DFT results

Formula	System	Functional	Remark	Result
transition state of the gas-phase protolysis Co(EtCp)2 + CH3OH → Co(CH3O)(EtCp) + EtCpH	quartet path; EtCpH: 1-ethylcyclopentadiene	ωB97X-D3(BJ)	-	interatomic distance R(H-C) of the incipient bond 1.31 Å; forming-bond H-C Mayer BO 0.57
OH–Si(111) with one OH on every atop site	band of the bend of OH bonded to Si (5 modes per cell) at the reacting site before the step O-H* + MoO2Cl2 → O-MoO2Cl* + HCl, in-plane cell area of 1.2 nm²	r2SCAN+rVV10	an idealized termination	harmonic wavenumber of the lowest mode in the band 908 cm-1; maximum harmonic wavenumber among the band's modes 930 cm-1
reaction Ru(acac)2(CO)* → Ru(acac)2* + CO* on Al/Ru-terminated RuAl(110)	acac: acetylacetonate	optB88-vdW//rev-vdW-DF2	the same calculation in rev-vdW-DF2 missed its lab check; the barrier may be too low, as DFT didn't follow the whole path	activation energy from the adsorbed reactant 0.82 eV
ferroelectric orthorhombic HfO2	Mg_Hf–Y_Hf center, most stable geometry for each charge state	DD-r2SCAN	not checked against measurements	ε(0/-1) − Ev 1.38 eV; shift per unit pressure of the (0/-1) defect level measured from the valence band edge, ET − EV -1 meV/GPa; rate of change with pressure of EC − ET for the (0/-1) level 13 meV/GPa